Calculated properties

formula, symmetry, method, shear modulus [GPa], Young's modulus [GPa]
MgGa2Ge2As2, "R-3m, no. 166", r2SCAN+rVV10, 42, 106
Pt3TiO8, "P-1, no. 2", r2SCAN+U, 46, 120
ordered GeTe0.75Se0.25, "R-3m, no. 166", r2SCAN+rVV10, 20, 48
ordered SrZr0.5Ti0.5B2O6, "P-1, no. 2", r²SCAN, 50, 132
CsCdP, I41/acd, r2SCAN+rVV10, 12, 30
RaNiO3, "P63/mmc, no. 194", r²SCAN, 73, 183
ScIrSb, "F-43m, no. 216", r²SCAN, 56, 148
BaSr2SbN, "P63/mmc, no. 194", r²SCAN, 27, 66
ordered Sr3.5Ca0.5IrO6, "R32, no. 155", r²SCAN, 55, 141
Hf4NbN5, "I4/m, no. 87", r²SCAN, 161, 406
copper germanate, "R-3, no. 148", r2SCAN+U, 25, 69
TiTa3B8, "P6/mmm, no. 191", r²SCAN, 228, 546
WMo3Te8, R3m, r2SCAN+rVV10, 27, 66
KW2SbO8, "P-1, no. 2", r²SCAN, 16, 39
HfTaCN, "P4/mmm, no. 123", r²SCAN, 197, 486
CoFeO3, "Pnma, no. 62", r2SCAN+U, 107, 277
spinel ZnIn2O4, Fd-3m, r²SCAN, 64, 170
La4Ni2O9, "P2/c, no. 13", r2SCAN+U, 63, 167
La3AlO, "Pm-3m, no. 221", r2SCAN+rVV10, 42, 106
KInTe2, "I4/mcm, no. 140", r2SCAN+rVV10, 14, 35
PbSb, P63/mmc, r²SCAN, 15, 40.6
ordered TlGa0.5Al0.5Te2, "I-42m, no. 121", r2SCAN+rVV10, 17, 43
Ag3Au3Ge10P12, "R3m, no. 160", r²SCAN, 42, 107
GeSb4Te6I2, "C2221, no. 20", r²SCAN, 14, 34